Compound  Symmetry  System  Functional  Remark  Result
amorphous InGaZnO$_{4}$ (a-InGaZnO$_{4}$)  -  Ga atom (bonded to 4 O at 1.80 to 1.92 Å), pristine, quenched model 1  r2SCAN  such values missed their lab check; a learned potential made the glass  ⁷¹Ga NMR quadrupolar coupling parameter C_Q 12.8 MHz; electric-field-gradient (EFG) asymmetry η 0.60
cubic Cu (copper)  #225  interstitial O atom, in the energetically most favorable arrangement on its migration route  RPBE  the same calculation in PBEsol missed its lab check  one third of the trace of the isotropic elastic dipole tensor, Tr(P)/3 (positive if the defect expands the lattice) 9.6 eV
H2O adsorbed on Si-terminated IrSi(011) (axes b < a < c)  -  -  detailed balance with unit sticking on r²SCAN+rVV10//rev-vdW-DF2  the same calculation in rev-vdW-DF2 missed its lab check on binding energies  log10(k$_{des}$/s⁻¹) at 200 °C 6.5; log10(k$_{des}$/s⁻¹) at 300 °C 8.0; log10(k$_{des}$/s⁻¹) at 400 °C 9.0
(112)[1$\bar{1}$0] symmetric tilt GB of C11b MoSi$_{2}$ with an interstitial N solute  -  preferred segregation site, areal solute density 1/0.82 nm⁻²  r2SCAN  -  closest N-Si separation at the solute atom 1.71 Å; closest N-Mo separation at the solute atom 2.31 Å; atoms-in-molecules (AIM) charge of the N solute atom -2.34 e; Voronoi volume of the N solute 10.5 Å³
Ir_2/O-TiN(111) (full O layer on the next N sites)  -  most favorable adsorption geometry found, cluster unreacted with the surface  r²SCAN+rVV10  this method missed its lab check; rests on an intact structure that is metastable against reacting with the surface; an idealized termination  energy gain per atom on clustering of isolated adatoms (positive if clustering is favourable) 1.49 eV; dissociation energy for loss of one atom as an isolated adatom 2.98 eV; formation energy per atom with respect to bulk metal 4.46 eV; per-atom atomisation energy of the adsorbed cluster into gas-phase atoms, leaving the clean slab 3.12 eV
elementary step (CH$_{3}$)$_{3}$CNH$_{2}$* + * → (CH$_{3}$)$_{3}$CNH* + H* on Mo(321)  -  -  RPBE//rev-vdW-DF2  not checked against measurements  reaction energy at infinite separation of the adsorbed species -1.19 eV
gas-phase reaction Ru(PhEt)(C4H6) → Ru(PhEt) + butadiene  -  C4H6: butadiene, PhEt: ethylbenzene  a collision-limit estimate on PBE0-D3(BJ)  not checked against measurements  common logarithm of an upper bound on the high-pressure-limit rate constant in s⁻¹ at 200 °C -17.3; common logarithm of an upper bound on the high-pressure-limit rate constant in s⁻¹ at 300 °C -10.6; common logarithm of an upper bound on the high-pressure-limit rate constant in s⁻¹ at 400 °C -5.9
Ti_Ni defect 0.5 Å beneath the Ni/Si-terminated (111) surface of NiSi  -  shortest axis b, longest axis c, titanium relaxes out of the lattice site  rev-vdW-DF2  this method missed its lab check on pure metals; a host atom moved far off its site; metastable, as a structure with a displaced host atom lies lower  E$_{f}$(Ti_Ni) vs. solid Ti and FM bulk Ni 0.26 eV; solute segregation energy (zero at the corresponding site 4.0 Å deep, negative where this site is more stable) -0.86 eV
m-HfO$_{2}$ ($\bar{1}$11) slab in vacuum (P21/c, 6 cation layers)  -  bare, doped with 1 Ti for Hf per 44 Å² cell, dopants in the middle layers  r²SCAN+rVV10  not checked against measurements  ECN_av(Ti) 5.5; mean distance from Ti to its bonded neighbours 2.001 Å; mean Ti Bader charge 2.33 e; mean change of the bond vectors well away from the dopants 0.02 Å
isolated neutral Cd–I diatomic system  -  CM-frame energies, classical scattering off the repulsive wall of the lowest electronic state found  scalar-relativistic r²SCAN  not checked against measurements  momentum transfer cross-section σ$_{mt}$ at a collision energy of 100 eV 5.54 Å²; momentum transfer cross-section σ$_{mt}$ at a collision energy of 300 eV 3.62 Å²; momentum transfer cross-section σ$_{mt}$ at a collision energy of 1000 eV 2.06 Å²; momentum transfer cross-section σ$_{mt}$ at a collision energy of 3000 eV 1.11 Å²
perovskite SrTiO$_{3}$:Si (1 Si_Ti per 4 f.u.)  -  sp. gr. P4/m, zero applied stress  r²SCAN+rVV10  not checked against measurements  max. O displacement from ideal site 0.15 Å
interstitial Mo in amorphous GeO$_{2}$  -  charge state 0, averaged over the lowest-energy site in each cell  r2SCAN  not checked against measurements; a learned potential made the glass  solution energy with bulk molybdenum as the reference state 0.23 eV; solution energy relative to an isolated Mo atom -5.39 eV